First-principles data

We ran DFT-HSE06 on the (1 0 0) surface plane of orthorhombic CuBa2O3 in Immm, #71 (5.6 Å thick film) (remark: doubtful) and found that its WF is 2.89 eV.
When the (1 0 0) surface plane of tetragonal GaNi2Pt in I-4m2, #119 (5.6 Å thick film) is calculated with HISS, the WF is 4.89 eV.
We ran r2SCAN+SOC on the (10-10) surface plane of hexagonal SnTi6Sb2 in P-62m, #189 (6.2 Å thick film) and found that its WF is 4.06 eV.
We ran WC on the (10-10) surface plane of hexagonal V2Nb in P63/mmc, #194 (13.1 Å thick film) and found that its WF is 3.63 eV.